trigonal ScInAlN3 [P3m1, no. 156], -1% (0001) biaxial strain by HSE06 -> computed minimum vertical band gap 3.443 eV, strain energy 3.854 meV per atom, average in-plane stress (tensile positive) -5.529 GPa
orthorhombic RbKAuSb [Ama2, no. 40] by PBEsol (remark: doubtful) -> static εr 13.5
SbSBr [C2/m] by MACE-MPA-0+D3(BJ) (machine-learned potential) (remark: without LO-TO splitting) -> maximum zone-center phonon frequency (no LO-TO splitting) 311 cm^-1
YNiCu [P-6m2] by BEEF-vdW -> bulk modulus 88 GPa
orthorhombic ZrTiIr [Imma, no. 74] by LDA -> N(E) within ~0.2 eV of EF 0.826 states/eV per atom
tetragonal ordered Ir2PdIn0.5Ga2.5 [I4/mmm, no. 139] by SCAN -> N(E) within ~0.4 eV of EF 0.251 states/eV per atom
tetragonal LaCo2Ga2 [I4/mmm, no. 139] by MACE-MPA-0 (machine-learned potential) -> C44 31.76 GPa, VRH Poisson's ratio 0.325, speed of sound (longitudinal, polycrystalline) 4.181 km/s, transverse sound velocity vt of the polycrystalline aggregate 2.128 km/s, Debye temperature (elastic) 272.2 K
Na5BiF8 [C2/m] by HSE12s+SOC -> computed E_gap 5.66 eV
monoclinic ordered CuIn0.5Ga0.5SeTe [C2, no. 5], +3% (001) biaxial strain by PBEsol -> strain energy 14.33 meV per atom, average in-plane stress (tensile positive) 2.966 GPa
trigonal Hf3S2Se2Te2 [P3m1, no. 156] by HSE06+D3(BJ) -> volume per atom 24.4 Å³/atom
orthorhombic ordered Ga0.8Al0.2As0.4Sb0.6 [Imm2, no. 44] by PET-OMat-S (machine-learned potential) (remark: without LO-TO splitting) -> maximum zone-center phonon frequency (no LO-TO splitting) 325 cm^-1
IrO2 [P42/mnm], +1% uniaxial strain along [100] by PET-OMAD-S (machine-learned potential) -> strain energy 0.261 meV per atom, longitudinal stress in uniaxial tension (+) or compression (−) 0.836 GPa